{"formula": "zinc-blende aluminium phosphide", "sg": "No. 216", "case": "Pb dopant on an Al site", "xc": "DFT-r2SCAN", "r_min(Pb–P), charge state q = +1 [Å]": 2.55, "Pb off-site displacement, q = +1 [Å]": 0.07}